Simulation summary

hydrogenated amorphous silicon carbonitride (SiCN:H) with 39% H (modelled as Si36N22C28H54), reaction Si-H + H2O → Si-OH + H2 of one molecule with one Si-H bond, at one 1.5 Å bond picked for a low transition state, with the attacked Si bonded to 1 H, 1 N and 2 C, and the leaving H to 1 Si
functional: r2SCAN+rVV10
remark: not checked against measurements; the glass is a bond-switching model
energy of the molecule beside the bond before it reacts (relative to the free gas and the empty glass): -0.47 eV